TaMoS2Se2, freestanding sheet, +2% in-plane biaxial strain / PBE / WF 5.65 eV
Mo4SSeTe6, sheet / r2SCAN+D3(BJ) (remark: doubtful) / WF 4.86 eV
nickel oxide (NiO), freestanding sheet, uniaxial ΔL/L_0 = +1.6% along the in-plane direction orthogonal to a shortest lattice vector / revPBE / WF 4.77 eV
WVTe4, sheet / r²SCAN / WF 5.09 eV
NiSBr, freestanding sheet / HSEsol (remark: doubtful: this k-mesh is coarse for a metal) / WF 5.49 eV
HfSnZr2Te8, sheet / PBEsol (remark: doubtful) / WF 5.12 eV
Fe2AsI, freestanding sheet, uniaxial ΔL/L_0 = +1% along the in-plane direction orthogonal to a shortest lattice vector / PBE (remark: doubtful) / WF 5.16 eV
MoSnSe4, freestanding sheet / PBEsol / WF 5.22 eV
NbSSe, freestanding sheet / PBEsol (remark: doubtful) / WF 4.92 eV
ZrSnSe4, sheet / RPBE / WF 5.72 eV
CuAlAsI, freestanding sheet, +1.2% in-plane biaxial strain / PBEsol (remark: doubtful) / WF 4.32 eV
Fe2SbCl, freestanding sheet, lattice fixed to that of Fe2AsCl / PBEsol (remark: doubtful) / WF 4.92 eV